Crystal; Space group; Case; Method; Remark; Result; experiment
ZnMg7O8; Pmmm, orthorhombic; -; PBEsol+D3; doubtful: it includes the strain energy of another functional's geometry; heat of formation -2.7 eV per atom; -
CdZnHgMgTe4; Cm, monoclinic; -3% biaxial strain in the (010) plane; DFT (r2SCAN); -; atomic volume 32 Å3/atom; -
TaNbAs2O10; Amm2; -; HISS; -; atomic volume 15 Å3/atom; -
MoTa3N2; P3m1, trigonal; -; HSEsol+SOC; -; density of states N(E) averaged over approximately EF ± 0.2 eV 0.404 states/eV per atom; -
SiGe3N4O2; P1, triclinic; -; hybrid DFT (HSE06); -; calculated electronic band gap 4.9 eV; -
V2Ta2GeSi; P4mm, tetragonal; -; DFT-PBEsol; without LO-TO splitting; highest phonon wavenumber at q = 0 (without LO–TO splitting) 420 cm^-1; -
InTaSe4; P2/c; +1% uniaxial strain along [100]; hybrid DFT (HSE06); doubtful; calculated minimum direct band gap 0.600 eV; -
CdHg4Se2Te3; Imm2, orthorhombic; +0.5% biaxial strain in the (010) plane; hybrid DFT (HSE06); -; "E_strain 0.400 meV per atom; average of the two in-plane principal stresses (tension taken as positive) 0.366 GPa"; -
CaBa3SbTe2Cl; Immm, orthorhombic; -; mBEEF; -; calculated electronic band gap 1.2 eV; -
β-MoGe2; I4/mmm, tetragonal; +3% shear strain between [001] and [100]; hybrid DFT (HSE06); -; calculated electronic band gap 0.0 eV; unstrained MoGe2 (phase not stated): band gap = 0 eV (metallic, no gap)
Fe2LaGe2; I4/mmm, tetragonal; -; r²SCAN+SOC; -; density of states N(E) averaged over approximately EF ± 0.2 eV 0.699 states/eV per atom; -
Pb7SnS8; P4/mmm; -; DFT-PBEsol; -; calculated electronic band gap 0.0 eV; -